Computed values

ordered K0.5Na0.5MnP (space group P4/nmm, tetragonal) was studied in DFT-r2SCAN, where its net moment equals 0.00 μB per atom. Y2NiSi2 (space group Cmcm) was studied in DFT-r2SCAN, where its energy of formation equals -0.84 eV per atom. Within r2SCAN+rVV10, HoSeF (space group Pnma) is found to have a density of 7.02 g/cm³ and an energy above competing phases of 2 meV/atom. Within DFT-r2SCAN, ordered Sr0.5Ca0.5NbO3 (space group Pmc2_1, orthorhombic) is found to have a net moment of 0.00 μB per atom. Within DFT-r2SCAN, VCrNiAl7 (space group I4/mmm) is found to have a bulk modulus of 121 GPa. SrCuAu (space group P-6m2, hexagonal) was studied in DFT-r2SCAN, where its energy of formation equals -0.48 eV per atom. Lu2TaC2 (space group R-3m, rhombohedral) was studied in r2SCAN+rVV10, where its depth of a free layer's highest filled level below the vacuum's equals 4.31 eV, its step in the vacuum level across a free layer equals 0.00 eV, its calculated excess of a free layer's band gap over the crystal's equals 0.00 eV, its net moment of a free layer equals 0 μB per nm² and its exfoliation energy equals 166.7 meV/Å². CaCrCl4 (space group I4/mcm, tetragonal) was studied in r2SCAN+U+rVV10, where its largest atomic moment equals 3.43 μB, its magnetisation equals 0.00 T and its lead of parallel spins over the best other order equals -8 meV per magnetic atom. Within DFT-HSE06, Cs2ZnSi2P4 (space group C222, orthorhombic) is found to have a calculated band gap of 0.87 eV. Cs2NaCmCl6 (space group Fm-3m, cubic) was studied in DFT-r2SCAN, where its energy of formation equals -2.42 eV per atom. Within DFT-r2SCAN, RbMnFeS3 (space group C222_1, orthorhombic) is found to have a lead of the lowest order, collinear or not, over parallel spins of 571 meV per magnetic atom. ordered Cs0.5Li0.5Cl (space group I-4m2, tetragonal) was studied in r2SCAN+rVV10, where its energy of formation equals -2.20 eV per atom.